Calculated properties

formula	space group	case	theory	remark	result
reaction Ti(CH3CH(CH3)O)2* → Ti(CH3CH(CH3)O)(CH3C(CH3)O)* + H* on Si-terminated C49-TiSi2(021) (axes a < c < b)	-	-	RPBE//rev-vdW-DF2	the surface itself rearranges; the barrier may be too low, as DFT didn't follow the whole path; the saddle is mainly another motion than the bond's breaking	activation barrier from the adsorbed reactant 1.41 eV
gaseous GeH(OH)	-	name: hydrido(hydroxo)germanium	binary-encounter-Bethe (BEB) theory on Hartree-Fock orbitals with an ωB97M-V threshold	not checked against measurements	total electron-impact ionization cross section at 70 eV 5.68 Å²; total electron-impact ionization cross section at 100 eV 5.44 Å²; total electron-impact ionization cross section at 200 eV 4.24 Å²; total electron-impact ionization cross section at 500 eV 2.47 Å²; total electron-impact ionization cross section at 1000 eV 1.49 Å²
Mo (110), bare	-	reaction MoOCl4 → MoOCl3* + Cl* at a full inhibitor layer of aniline (bound by aniline → C6H6N* + ½ H2; 2.6 per nm²), less one molecule per cell,, 1.54 nm² cell, gas at 10 Pa	transition-state theory on rev-vdW-DF2//r2SCAN+rVV10	not checked against measurements; its electronic state is in doubt; the product can fall back, so it assumes a further step that takes 1 s; with estimated vibrations	log10 of the net rate per site in s⁻¹, ignoring competing reactions (250 °C) 2.5; log10 of the net rate per site in s⁻¹, ignoring competing reactions (400 °C) 2.0; log10 of the net rate per site in s⁻¹, ignoring competing reactions (550 °C) 1.6
hcp Co	P63/mmc	Au on Co's site	DFT-PBEsol	-	local moment on the solute 0.2 μB; change in the total moment from the defect -1.6 μB
gaseous GaMe2(OMe)	-	name: methoxodimethylgallium	ωB97M-V//ωB97X-D3(BJ)	not checked against measurements; the ion is at best metastable	adiabatic electron affinity -0.03 eV; anion vertical detachment energy 0.90 eV
InGaZnO₄ in a low-density amorphous state at 4.75 g/cm³	-	Ga atom (neighbours O at 1.79, 1.82, 1.83 and 1.96 Å; nearest metal Zn at 3.17 Å; 2.59 Å from the defect) at interstitial H (charge +1; as a hydroxyl; nearest metals Zn at 2.5 Å, In at 2.6 Å, Ga at 2.6 Å, Zn at 2.6 Å and Zn at 2.8 Å)	HSE06 on r2SCAN geometries	such values missed their lab check; a learned potential made the glass; includes a lasting rearrangement of the glass	quadrupole coupling C_Q of ⁷¹Ga 24.3 MHz; field-gradient asymmetry η 0.76
amorphous Al2O3 with 7.2 OH per nm²	-	MoCl5 adsorbed on a full inhibitor layer of benzotriazole (bound by benzotriazole + OH* → C6H4N3* + H2O; 3.6 per nm²), less one molecule per cell,, 1.11 nm² cell, gas at 10 Pa	transition-state theory on HSE06-D3(BJ)//r2SCAN+rVV10	not checked against measurements; one patch of a glass that a learned potential made; the slab has a lower form; with estimated vibrations	log10 of the equilibrium fractional coverage by the intact molecule, ignoring reactions (400 °C) -3.6
WI₂ (tungsten diiodide)	#64	-	RPBE//rev-vdW-DF2	not checked against measurements	harmonic enthalpy of formation at 298 K (from solid W and I2 gas at 1 bar) -0.181 eV/atom
Ru (ruthenium)	#194	zinc on a ruthenium site at an I1-type (0001) stacking fault	PBEsol on r2SCAN geometries	not checked against measurements; the reference site may not be converged	segregation energy (on the site nearest the fault plane, negative if bound) -0.296 eV
gas-phase reaction Ir(thd)(CO)2 + H2 → IrH(CO)2 + Hthd	-	thd: 2,2,6,6-tetramethyl-3,5-heptanedionato	ωB97M-V//PBE0-D3(BJ)	not checked against measurements; the saddle lies below the separated products; oxidative addition wasn't searched	activation enthalpy at 298 K (one step, from separated reactants) 131.8 kJ/mol; Gibbs energy of activation at 298 K and 1 bar (one step, from separated reactants) 161 kJ/mol; Gibbs energy of activation at 500 K and 1 bar (one step, from separated reactants) 183 kJ/mol; Gibbs energy of activation at 700 K and 1 bar (one step, from separated reactants) 206 kJ/mol
amorphous Ta₂O₅ with 4.7 OH/nm²	-	reaction HfCpCl3 → Hf(C5H5)Cl2* + Cl* (HfCpCl3 = trichloro(cyclopentadienyl)hafnium), 1.27 nm² cell, gas at 10 Pa	transition-state theory on rev-vdW-DF2//r2SCAN+rVV10	this method missed its lab check on sticking probabilities; includes a surface proton's move; one patch of a glass that a learned potential made; the saddle may be that of another motion; the slab has a lower form	log10 of the rate constant of the reaction from the adsorbed state in s⁻¹ (250 °C) 2.7
first transition state in the aqueous cleavage of the Zn-O bond of Zn(OH)(H2O)2-OSn(OH)3 (a cluster model of an oxide of In, Ga, Zn or Sn, such as IGZO or ITO) by oxalic acid	-	3 further explicit waters, etchant at 1 mol/L, a path on which the metal first binds the new group; at this point: Zn-O forms	ωB97M-V/SMD//B3LYP-D4	-	Zn-O Wiberg bond order (bond to the leaving group) 0.17; intrinsic atomic orbital charge on the central Zn 1.58 e; intrinsic atomic orbital charge on the leaving O -0.98 e